crystal	symmetry	case	functional	remark	result
4H-SiC/SiO2 heterostructure formed on the polar faces	-	C atom (bonded to 1 F at 1.33 Å and 3 Si at 1.99 to 2.03 Å; bonded to the added F; 0.4 Å into the amorphous SiO2 from the interface at the Si face (0001) of 4H-SiC) at a C dangling bond (backed by three Si, a C adatom over a second-layer C) with added F (charge 0; 1.1 Å into the amorphous SiO2 from the interface at the Si face (0001) of 4H-SiC) in a stack	HSE06 ΔSCF	atoms' shifts narrowly missed their lab check; one small model of the interface; includes this model's interface dipole	C 1s binding energy shift with respect to the average in the interior of defect-free 4H-SiC 2.48 eV
isolated system of one neutral gallium atom and one neutral osmium atom	-	lowest electronic state found, the interaction energy over the bare nuclei's repulsion	scalar-relativistic r2SCAN	not checked against measurements; lacks spin-orbit coupling, which matters here	φ(r = 1.6 Å) 0.000429; φ(r = 1.8 Å) 8.42e-05; φ(r = 2 Å) -8.73e-05; φ(r = 2.2 Å) -0.000177
Ir(111), with a quarter layer of O in fcc hollows (2×2)	-	C atom (in C3H5O; bonded to 3 H and C) of reacted EtCOOH (split into C3H5O (on Ir and O) and OH (on Ir)), coverage 0.98 per nm²	PBEsol ΔSCF on r2SCAN+rVV10 geometries	not checked against measurements; other products may be lower; the hole is probably overscreened in this small cell	C 1s core-level shift vs. C bonded to 3 H and C in gaseous propanoic acid (adsorbate-free surface work function added) -0.81 eV
product complex of the gas-phase reaction Hf(MeCp)2(CH3)2 + HOSiH2OSiH2OH → Hf(OSiH2OSiH2OH)(MeCp)(CH3)2 + MeCpH	-	singlet; second reactant: a molecular model of a pair of neighbouring silanols; surface modeled: silica; MeCpH: 1-methylcyclopentadiene	r2SCAN-D4//ωB97X-D3(BJ)	not checked against measurements	enthalpy at 298 K with respect to the infinitely separated reactants -60.0 kJ mol⁻¹
post-reaction complex for the gas-phase silyl transfer NbI5 + Si2H6 → Nb(SiH3)I4 + SiH3I	-	singlet	r2SCAN-D4//ωB97X-D3(BJ)	not checked against measurements	enthalpy at 298 K with respect to the infinitely separated reactants 13.4 kJ mol⁻¹
reaction RuO(dmpd)* → Ru(dmpd)* + O* on Ru(10-11)	-	dmpd: 2,4-dimethylpentadienyl	rev-vdW-DF2	-	Ru-O bond length in the transition state (breaking bond) 2.38 Å; imaginary frequency of the transition state (magnitude, rigid slab) 141 cm⁻¹; q_Bader(ads) at the TS -1.00 e; zero-point energy contribution to the forward activation barrier 0.00 eV
cubic copper	Fm-3m	In_Cu at the 60° 1/2⟨110⟩ dislocation, Burgers vector 1/2⟨110⟩, line along ⟨110⟩, glide plane (111), one defect per 7.6 Å of line	RPBE on PBEsol geometries	the same calculation in r2SCAN missed its lab check	binding energy to the dislocation (positive = attractive) 0.35 eV
vacancy-compensated Cr-doped ZrO2 in the antipolar Pbca structure, 6.25% Cr on cation sites, 1.56% V_O on O sites	-	stress-free, one quasi-random Zr30Cr2O63 cell	DFT (PBEsol)	not checked against measurements	E − E_Pca2_1 -2.2 meV per formula unit
O-vacancy defect in a-In-Ga-Zn-O of metal composition In:Ga:Zn = 5:1:6 (atomic)	-	162-atom sample no. 7, Fermi level at the conduction band minimum, against ½O2	HSE06 (relaxed in HSE06)	a learned potential made the glass; not checked against measurements; the highest saddle's energy is only estimated; corrected for the glass's own relaxation	E_f + Em (lowest formation energy, long-range migration barrier), q = +2 2.67 eV
4H-silicon carbide	-	C–O complex (C_i–O_i), 4H polytype, charge 0, C1 symmetry, local vibrational mode: the 2nd highest of 6	r2SCAN meta-GGA	-	harm. freq. 1078 cm⁻¹; harmonic frequency with ¹³C substituted for ¹²C at the defect C atom 1069 cm⁻¹; ¹⁸O-labelled mode wavenumber in the harmonic approximation (label replacing the ¹⁶O of the defect) 1069 cm⁻¹; harmonic LVM frequency ω with ¹³C instead of ¹²C at one C neighbor 1.48 Å from the defect O atom 1062 cm⁻¹
the reaction AlH2Cl* → AlHCl* + H* on W(110)	-	-	optB88-vdW//rev-vdW-DF2	this method puts whole depositions too far uphill	ΔE of reaction with adsorbates at infinite separation -0.14 eV
crystalline LiF	Fm-3m	etch reaction LiF(s) + HCOOH(g) → Li(HCOO)(g) + HF(g)	HSE06-D3(BJ)//r2SCAN+rVV10	only r2SCAN+rVV10 has a lab check's verdict	overall ΔE per removed atom 2.67 eV
HfCl4 on the rutile TiO2 (110) surface, bare	-	coverage 0.87 per nm², intact	RPA+rSE@PBEsol//r2SCAN+rVV10	not checked against measurements; depends on the slab's thickness; at best metastable, as a reacted form is lower in r2SCAN+rVV10	adsorption energy E_ads (negative = exothermic) -2.88 eV
amorphous indium gallium zinc oxide with an atomic ratio of In:Ga:Zn = 2:1:3	-	In atom (neighbours O at 2.03, 2.15, 2.16, 2.16 and 2.30 Å; nearest metal Ga at 3.08 Å; 6.15 Å from the defect) at an O vacancy (charge +1; the missing O was bonded to 3 In and 1 Zn; nearest metals In at 2.3 Å, In at 2.4 Å, Zn at 2.5 Å, In at 2.8 Å and Ga at 3.0 Å)	HSE06 on r2SCAN geometries	not checked against measurements; a learned potential made the glass; this method's Ga and In couplings were 30 to 70% too small in two measured radicals; the isotropic part lacks core polarization; this form is never the stable one in HSE06	¹¹⁵In Fermi contact hyperfine coupling 28.0 MHz; ¹¹⁵In hyperfine coupling tensor principal component (smallest in magnitude) 27.4 MHz; ¹¹⁵In hyperfine coupling tensor principal component (intermediate in magnitude) 27.9 MHz; largest-magnitude principal value of the ¹¹⁵In hyperfine tensor 28.9 MHz
a-Si3N4 with 4.3 NH2/nm² and 4.3 NH/nm²	-	etch step (*N)2SiF2 + H2O(g) → (*N)SiF2(OH) + *NH (H2O breaking the Si-N back bond; once the site has reacted with 1 HF), at the Si that starts bonded to F at 1.59, F at 1.61, N at 1.73 and N at 1.75 Å, whose 1.73 Å bond breaks, 1.16 nm² cell	transition-state theory on rev-vdW-DF2//r2SCAN+rVV10	r2SCAN+rVV10 missed its lab check on barriers; its edge-sharing tetrahedra may be unusually reactive; one patch of a glass that a learned potential made; one site of one small amorphous model; the surface is metastable, as it has a lower form	log10 reaction rate (s⁻¹ per free site, from gas, 1 Torr, 25 °C) -16.9; log10 reaction rate (s⁻¹ per free site, from gas, 1 Torr, 250 °C) -8.9; log10 reaction rate (s⁻¹ per free site, from gas, 1 Torr, 600 °C) -4.5; log10 of the forward rate constant (s⁻¹) at 25 °C, starting from the adsorbed reactant -12.8; log10 of the forward rate constant (s⁻¹) at 250 °C, starting from the adsorbed reactant -2.3; log10 of the forward rate constant (s⁻¹) at 600 °C, starting from the adsorbed reactant 3.3
gaseous MoOBr	-	-	ωB97M-V//PBE0-D3(BJ)	-	2S+1 of the ground state 4